With r2SCAN ΔSCF on r2SCAN+rVV10 geometries, we obtain for a C atom (in a molecule with no bond to the surface; bonded to 3 H and N; one of 4 alike) of intact adsorbed Zr(NEtMe)4 on amorphous SiO2 with 4.1 OH per nm² (coverage 0.69 per nm²) (remark: not checked against measurements; one small patch, and a learned potential made the glass; the surface is metastable, as it has a lower form; at best metastable, as a reacted form is lower) a ΔBE(C 1s) vs. C bonded to 3 H and N in Zr(NEtMe)4(g) of 0.14 eV, an initial-state part of the C 1s shift (relative to C bonded to 3 H and N in gaseous Zr(NEtMe)4) of 0.68 eV and a final-state (screening) part of the C 1s shift (relative to C bonded to 3 H and N in gaseous Zr(NEtMe)4) of -0.54 eV.